Simulation summary

| Crystal | Space group | System | Functional | Work function [eV] |
|---|---|---|---|---|
| L21 Au2HfIn(110) surface | - | outermost layer Au2HfIn, subsurface Au2HfIn | r²SCAN | 4.61 |
| Y5Cu3 | P4/mmm | (101) surface, ending in half a plane of Cu over Cu and Y | r²SCAN | 3.50 |
| rhombohedral Co4GaGe3(11-20) surface | R3 | outermost layer Ge, subsurface CoGe | r²SCAN | 4.82 |
| rhombohedral Ca3Au4(11-20) surface | R-3 | outermost layer 2 Au, subsurface Ca | r²SCAN | 3.73 |
| monoclinic CuHgInTe3(100) surface | Cm | outermost layer CuTe, subsurface Te | r²SCAN+rVV10 | 5.15 |
| LaSnO | P4/nmm | (100) surface, ending in LaSnO over LaSnO | r²SCAN | 2.67 |
| orthorhombic Ba4Y2Cu5FeO14(130) surface | Cmmm | outermost layer a half layer of O, subsurface O, O, O, BaCu and YFe | r²SCAN | 4.83 |
| monoclinic BaGaN(20-1) surface | C2/m | outermost layer a half layer of Ba, subsurface Ba | r²SCAN | 2.33 |
| monoclinic europium aluminium borate(001) surface | C2 | outermost layer O, subsurface O and B | r²SCAN | 6.61 |
| tetragonal PbTe3(111) surface | P4/mmm | outermost layer a half layer of PbTe, subsurface 2 Te | r²SCAN+rVV10 | 4.44 |
| monoclinic LaPt2Ge2(10-1) surface | P21/c | outermost layer a half layer of Pt, subsurface Pt, LaGe, Ge, Ge, LaGe, Pt, 2 Pt and Pt | r²SCAN | 4.11 |
| tetragonal YZnAsO(001) surface | P4/nmm | outermost layer a half layer of Zn, subsurface As | r²SCAN | 4.72 |
| Mo5SiB2 | I4/mcm | (101) surface, ending in half a plane of Si over Mo | r²SCAN | 4.32 |
| tetragonal ZrTiAs(103) surface | I4/mmm | outermost layer As, subsurface Zr | r²SCAN | 4.25 |
| L10 VPt(001) surface | - | outermost layer V, subsurface Pt | r²SCAN | 4.81 |
| Sr2Pd2Al | Fdd2 | (010) surface, ending in Al over Sr | r²SCAN | 3.12 |